Simulation summary

the aqueous conversion of [Cd(C6H5O7)(OH)(H2O)]²⁻ (roughly trigonal bipyramidal, singlet, ligand bound by 1 alcohol OH and 2 carboxyl O, protonated at coordinated alcohol O) to [Cd(C6H5O7)(OH)(H2O)2]²⁻ (trigonal bipyramidal, singlet, ligand bound by 1 alcohol OH and 1 carboxyl O, protonated at coordinated alcohol O), balanced by liquid water; ligand, in any protonation state: citrate | ωB97M-V/SMD//B3LYP-D4 with no outer waters (remark: not checked against measurements) | standard Gibbs energy change at 25 °C 19.2 kJ/mol
a-HfAl$_{2}$O$_{5}$, one Ne atom, at one cell's bottleneck, in a ring of 4 Al, 1 Hf and 5 O atoms, centred 1.87 Å from the nearest atom of the undisturbed glass, closest contact Ne to O 2.19 Å | r2SCAN on r2SCAN+rVV10 geometries (remark: not checked against measurements; a learned potential made the glass; the top is approximate, as no saddle converged) | barrier to permeation (highest point of the easiest path through the glass, relative to the free gas) 1.95 eV | barrier to diffusion (highest point of the easiest path through the glass, relative to the lowest site) 1.16 eV
bare bixbyite Y2O3(111), reaction YCl3(CH3CN)2* + 3 H* (on O) → Y vacancy holding 3 H + YCl3(CH3CN)2(g) at a top Y atom (originally bonded to 5 O), 1.94 nm² cell | rev-vdW-DF2//r2SCAN+rVV10 (remark: not checked against measurements; a state may be metastable) | desorption energy of the etch product 5.34 eV
m-phase HfO$_{2}$ (P21/c) containing calcium at 6.25% and tantalum at 12.5% of all cations, stress-free, one quasi-random Hf26Ta4Ca2O64 cell | r2SCAN+rVV10 (remark: not checked against measurements) | shortest edge of the pseudocubic cell 5.092 Å | middle edge of the pseudocubic cell 5.184 Å | longest edge of the pseudocubic cell 5.253 Å
OH-terminated amorphous Al$_{2}$O$_{3}$ (7.2 OH nm⁻²), C atom (bonded to 2 H, N and C; one of 8 alike) of intact adsorbed Hf(NEt2)4, coverage 0.45 per nm² | r2SCAN ΔSCF on r2SCAN+rVV10 geometries (remark: not checked against measurements; one small patch, and a learned potential made the glass; the surface is metastable, as it has a lower form; at best metastable, as a reacted form is lower) | core-level C 1s binding-energy shift (relative to C bonded to 2 H, N and C in gaseous Hf(NEt2)4, a mean over 8 such atoms) -0.85 eV | initial-state part of the C 1s shift (relative to C bonded to 2 H, N and C in gaseous Hf(NEt2)4, a mean over 8 such atoms) -0.26 eV | final-state (screening) part of the C 1s shift (relative to C bonded to 2 H, N and C in gaseous Hf(NEt2)4, a mean over 8 such atoms) -0.59 eV
aluminum nitride, C–C defect pair (CN–CN), charge +1, spin 1/2, about Cs symmetry, nucleus: Al with 4 N at 1.88 to 1.90 Å, 4.92 Å from the atom with the most spin, mean of 2 alike | PBEsol on HSE06 geometries (remark: this charge is never the stable one) | quadrupole coupling eQVzz/h of ²⁷Al 1.64 MHz | net spin on the atom (in its Voronoi cell) 0.003 electrons
wz-Al$_{0.75}$Sc$_{0.25}$N:Mg,Zr with 2.08% Mg and 2.08% Zr as percentages of all cation sites, stress-free, one quasi-random Al34Sc12ZrMgN48 cell, uniform polarization reversal through the layered hexagonal structure | r2SCAN+rVV10 (remark: not checked against measurements) | switching barrier 108.6 meV per formula unit | energy of the reversed state relative to the start, with the dopants left in place 7.0 meV per formula unit | spontaneous polarization (half the charge switched along c) 114.7 μC/cm²
the reaction C2H5* → CH3* + CH2* on Al/Cu-terminated η2-CuAl(001) (axes b < c < a) | rev-vdW-DF2 (remark: not checked against measurements) | reaction energy (each species adsorbed separately) 0.05 eV
mixed H/Br-terminated Ge(111), made from the one-H-per-top-Ge-atom surface by replacing 7.2 H per nm² with Br, 1.25 nm² cell | r2SCAN+rVV10 (remark: this method missed its lab check on level shifts) | shift of the vacuum level from the unmodified surface (against the potential deep in the slab) 1.28 eV
clean (111) surface of aluminum, O atom (in C6MoO5; bonded to C; one of 5 alike) of reacted Mo(CO)6 (split into C6MoO5 (on Al) and O (on Al)), coverage 0.91 per nm² | r2SCAN+rVV10 (remark: other products may be lower) | bond length O-C 1.15 Å | height above the adsorbate-free surface's top heavy atom 3.4 Å
a-SiO$_{2}$ carrying 2.1 trimethylsilyloxy groups and 2.1 OH per square nanometre, Cl atom (bonded to Hf; Cl-Hf 2.34 Å; one of 2 alike) of intact adsorbed HfCl4, coverage 0.69 per nm² | r2SCAN+rVV10 (remark: one small patch, and a learned potential made the glass; the surface is metastable, as it has a lower form) | height above the adsorbate-free surface's top heavy atom -0.1 Å
hydroxyl-covered wurtzite-type ZnO(0001) bearing 5.6 bridge-bonded OH groups per square nanometer, Cl atom (bonded to Si; one of 2 alike) of intact adsorbed SiHCl3, coverage 0.92 per nm² | r2SCAN+rVV10 (remark: the slab has an unscreened polarization field; at best metastable, as a reacted form is lower; a bond of the surface opens) | bond length Cl-Si 2.24 Å | height above the adsorbate-free surface's top heavy atom 1.2 Å
hydroxyl-terminated hexagonal La$_{2}$O$_{3}$(0001) with a surface OH density of 10.0 nm⁻², reaction OH* + tBuOH → OtBu* + H2O (surface group's replacement), 1.20 nm² cell | ωB97M-V//r2SCAN+rVV10 (remark: not checked against measurements) | adsorption energy before reaction (negative if bound) -1.12 eV
tungsten carbide (P$\bar{6}$m2), WC-type structure, in biaxial tension in (11-20), equal strains in the plane, free along its normal | DFT (r2SCAN) (remark: past the first instability in r2SCAN) | volume change (at 12% biaxial strain) 20.2 % | volume change (at 14% biaxial strain) 23.9 % | volume change (at 16% biaxial strain) 27.5 % | volume change (at 18% biaxial strain) 30.8 %
*CH$_{3}$CH(CH$_{3}$)NCCH$_{3}$ → *CH$_{3}$C(CH$_{3}$)NCCH$_{3}$ + *H on NiAl(100) (Al-terminated) | optB88-vdW//rev-vdW-DF2 (remark: not checked against measurements) | reaction energy (each species adsorbed separately) 0.31 eV
4H-silicon carbide, S–C defect pair (S$_{C}$–C$_{i}$), on the hexagonal site of C, net spin 0 μB at charge 0 and 1 μB at charge -1 | DFT (r2SCAN) (remark: it has rearranged away from the named sites; from an extrapolated curve; such values missed their lab check) | relaxation energy (charge -1, from the geometry of charge 0) 0.41 eV | Huang Rhys factor (charge -1, from the geometry of charge 0) 7.0